First-principles data

With HSE, we obtain for ZnMoN2 in P63/mmc (+1.5% biaxial strain in the (10-10) plane, other dimensions held) a computed minimum direct energy gap of 2.230 eV, an elastic strain energy of 8.654 meV/atom and a direction-averaged in-plane stress σ_ip (positive for tension) of 9.224 GPa. Calculations on Zn2SnO4 in I-42d with SevenNet-0 (machine-learned potential) yield a highest phonon frequency at q = 0 for the cell used in the calculation of 645.1 cm⁻¹. With HSEsol+SOC, we obtain for YNbO4 in P2/c a bulk modulus B of 171 GPa. Calculations on ordered Sn0.5Ge0.5As in I-42d with WC yield an average DOS within approximately ±0.2 eV of the Fermi level of 0.288 states/eV per atom. Calculations on BaAgI2Br in C2 with PBEsol+D3(BJ) yield a volume per atom of 35.2 Å³/atom. Calculations on ordered RuSi0.5Ge1.5 in P3m1 (on the lattice of Sn2SiGe3) with r²SCAN (remark: doubtful: a control may not isolate what it is meant to, or may not be quite as described) yield an average DOS within approximately ±0.2 eV of the Fermi level of 0.536 states/eV per atom, an intraband plasma frequency ω_p (isotropic average) of 2.822 eV, an in-plane Drude plasma frequency of 3.389 eV, a ħω_p,c of 0.960 eV, a ρ × λ (directional average) of 26.16 10⁻¹⁶ Ω m² and an in-plane ρ_0 × λ (⊥ c) of 18.64 10⁻¹⁶ Ω m². With HSE, we obtain for Ir3Cu in P4/mmm a bulk modulus B of 296 GPa. With DFT-LDA, we obtain for LaSeBr in P4/nmm a lowest zone-center optical phonon frequency (negative if imaginary) of 66.56 cm⁻¹. With r²SCAN, we obtain for Fe3GaN in Pm-3m a volume per atom of 10.1 Å³/atom. With SCAN, we obtain for MoSe2 in Pnnm an average DOS within approximately ±0.2 eV of the Fermi level of 0.437 states/eV per atom. Calculations on MoPt2 in Immm (-0.5% uniaxial strain along [100]) with HSE yield an average DOS within approximately ±0.2 eV of the Fermi level of 0.482 states/eV per atom, a ⟨v_F⟩ of 6.558 10⁵ m/s, an elastic strain energy of 0.491 meV/atom and an applied uniaxial stress (σ > 0 for tension) of -2.062 GPa. Calculations on BaSr2As2 in P-3m1 with HSE (remark: doubtful: two programs disagree under PBEsol) yield a theoretical density of 4.209 g cm⁻³, an average nearest-neighbor distance of 3.173 Å, a unit-cell edge length a of 5.117 Å and a lattice parameter c of 8.046 Å. With PET-OMat-S (machine-learned potential), we obtain for Rh5Al3 in Cmmm a lowest zone-center optical phonon frequency (negative if imaginary) of -48.13 cm⁻¹. With PET-OMAD-S (machine-learned potential), we obtain for CoGe in Pnma (-3% biaxial strain in the (010) plane, other dimensions held) an elastic strain energy of 28.96 meV/atom and a direction-averaged in-plane stress σ_ip (positive for tension) of -13.00 GPa. With rVV10, we obtain for TeAsF in P3m1 (remark: doubtful: it relaxed to a cell whose proportions differ from the given one's by over 8%) a computed minimum direct energy gap of 0.577 eV. With rev-vdW-DF2, we obtain for TlSrFCl2 in P21/m a volume per atom of 28.5 Å³/atom. With GGA-PBEsol, we obtain for HfAuAl in F-43m (remark: doubtful) a mean electronic dielectric constant ε_∞ of 21.27 and a long-wavelength refractive index n_∞ averaged over polarisation directions of 4.612. With GGA-PBEsol, we obtain for GaAlNP in P3m1 a volume per atom of 15.1 Å³/atom. With GGA-PBEsol, we obtain for TiPdPtIn in F-43m a volume per atom of 16.2 Å³/atom. Calculations on Si in Ia-3 (+1.5% biaxial strain in the (110) plane) with optPBE-vdW yield an elastic strain energy of 4.787 meV/atom and a direction-averaged in-plane stress σ_ip (positive for tension) of 2.749 GPa. Calculations on TaNb3Pt in Cm with GGA-PBEsol yield a bulk modulus B of 214 GPa. Calculations on Al2Te5 in Cmc21 (+2% biaxial strain in the (001) plane, other dimensions held) with rVV10 yield a lowest zone-center optical phonon frequency (negative if imaginary) of 16.88 cm⁻¹. With GGA-PBEsol, we obtain for ThSiSe in I4/mmm a unit-cell edge length a of 3.956 Å, a lattice parameter c of 17.46 Å, a theoretical density of 8.240 g cm⁻³, an average nearest-neighbor distance of 2.912 Å, a shortest bond length from Si to its first coordination sphere of 2.797 Å and a maximum distance from Si to its first-shell neighbors of 3.035 Å. As measured, ThSiSe (tetragonal, P4/nmm) has a density of 7.96 g/cm³ (directly measured density). With PET-OMAD-S (machine-learned potential), we obtain for Cu3Au-type Pt3In (-0.8% biaxial strain in the (111) plane) a lowest zone-center optical phonon frequency (negative if imaginary) of 107.4 cm⁻¹.